Simulation summary

formula & space group & case & method & result \\
\hline
WMo2S6 & Cm & -0.75% uniaxial strain along [010] & HSE06@PBE & computed E$_{gap}$ 1.31 eV \\
TaWO4 & Cmmm & - & PBE & electronic density of states near the Fermi level (within about 0.2 eV) 0.439 states/eV per atom \\